DFT results

## orthorhombic CoWZr(001) (Imma, #74)
r2SCAN results
surface energy per unit area: 2.68 J m-2